{"compound": "tetragonal Au2ZnSiS4", "space_group": "I-4", "method": "HSE", "calculated min. direct gap [eV]": 1.629}
{"compound": "tetragonal Ca5Au4Pb", "space_group": "P4/mmm", "method": "SevenNet-0 (machine-learned potential)", "incompressibility [GPa]": 42}
{"compound": "trigonal NaGeBiTe3", "space_group": "P3m1", "system": "under uniaxial strain of -1% in the [0001] direction", "method": "HSE", "V/N [Å³ per atom]": 31}
{"compound": "Zr4HfSiN2", "space_group": "P-6m2", "system": "+1.2% biaxial strain in the (0001) plane", "method": "HSE", "near-Fermi-level density of states (DOS, window half-width ≈ 0.2 eV) [states/eV per atom]": 0.507}
{"compound": "Ag2CdGeTe3Se", "space_group": "Cm", "method": "r²SCAN", "average Te-site bond length (4 nearest neighbors) [Å]": 2.757}
{"compound": "AgCuSnTe3", "space_group": "P21/m", "system": "-1.6% uniaxial strain along [100]", "method": "r²SCAN", "a-axis length [Å]": 8.227, "b [Å]": 4.354, "unit-cell edge length c [Å]": 8.828, "crystal density [g/cm³]": 7.072, "average nearest-neighbor distance [Å]": 2.807, "shortest center-to-vertex distance in the Sn coordination polyhedron [Å]": 2.978}
{"compound": "orthorhombic SrCa3Ir2Ag2N2", "space_group": "Cmmm", "method": "r²SCAN", "V/N [Å³ per atom]": 20}
{"compound": "Pb2ZnSeTe2", "space_group": "I4/mmm", "method": "PET-OMat-S (machine-learned potential)", "V/N [Å³ per atom]": 32}
{"compound": "monoclinic VH4", "space_group": "C2/c", "system": "at the lattice parameters of SnH4", "method": "DFT-LDA", "near-Fermi-level density of states (DOS, window half-width ≈ 0.2 eV) [states/eV per atom]": 0.970, "spin polarization near EF [%]": 100, "maximum local spin moment [μ_B]": 1.016}
{"compound": "rhombohedral Ge7Si2C", "space_group": "R3m", "method": "GFN1-xTB (tight binding)", "V/N [Å³ per atom]": 21}
{"compound": "La4RhAg3", "space_group": "Pmm2", "method": "r²SCAN", "formation energy from the elements [eV/atom]": -0.4}
{"compound": "SnHfBr6", "space_group": "C2/m", "method": "rev-vdW-DF2", "remark": "without LO-TO splitting", "highest phonon wavenumber at q = 0 (without LO–TO splitting) [1/cm]": 199}
{"compound": "cubic NbV4Ir", "space_group": "F-43m", "system": "at the lattice parameters of NbV4Co", "method": "HISS", "near-Fermi-level density of states (DOS, window half-width ≈ 0.2 eV) [states/eV per atom]": 0.840}
{"compound": "rhombohedral In6AlAs6P", "space_group": "R3m", "system": "(0001) plane strained biaxially by -1%", "method": "SCAN+rVV10", "calculated min. direct gap [eV]": 0.223}
{"compound": "monoclinic Tl4C2Te5Se", "space_group": "C2", "method": "HLE16", "electron band mass [mₑ]": 1.85}
{"compound": "monoclinic H4NiO2Br2", "space_group": "C2/m", "method": "LDA+U", "V/N [Å³ per atom]": 12}
{"compound": "orthorhombic MnGa2SbO8", "space_group": "Cmmm", "method": "PBEsol+SOC", "net magnetic moment μ [μB/atom]": 0.2}
{"compound": "rhombohedral WSe2 (tungsten diselenide)", "space_group": "R-3m", "method": "r2SCAN+D3(BJ)", "crystal density [g/cm³]": 9.305, "average nearest-neighbor distance [Å]": 2.544, "a-axis length [Å]": 3.315, "unit-cell edge length c [Å]": 38.45, "average W-site bond length (6 nearest neighbors) [Å]": 2.544, "expt.": "WSe2 (2H, P63/mmc): density 9.4 g/cm³"}
{"compound": "trigonal BaMnOsO6", "space_group": "P312", "system": "parallel spin configuration", "method": "GGA-PBEsol", "remark": "doubtful", "net magnetic moment μ [μB/atom]": 0.3}
{"compound": "tetragonal CsMnOSe", "space_group": "P4/nmm", "system": "at the lattice parameters of TlMnOSe", "method": "HSE", "net magnetic moment μ [μB/atom]": 1.0}
{"compound": "KRb3Li4Te4", "space_group": "Fmm2", "method": "HISS", "calculated band-gap energy [eV]": 3.4}
{"compound": "monoclinic RuCo2Pt4Ni", "space_group": "P2/m", "method": "GGA-PBEsol", "near-Fermi-level density of states (DOS, window half-width ≈ 0.2 eV) [states/eV per atom]": 1.256, "spin polarization near EF [%]": -37.61, "maximum local spin moment [μ_B]": 1.907}
{"compound": "monoclinic CrInTe4", "space_group": "P2/m", "system": "-4.5% uniaxial deformation along [010], cell otherwise fixed", "method": "M06-SX", "calculated band-gap energy [eV]": 0.0}
{"compound": "trigonal CdHfN2", "space_group": "P3m1", "method": "HSE", "crystal density [g/cm³]": 9.727, "average nearest-neighbor distance [Å]": 2.178, "a-axis length [Å]": 3.313, "unit-cell edge length c [Å]": 5.726, "average Cd-site bond length (4 nearest neighbors) [Å]": 2.292}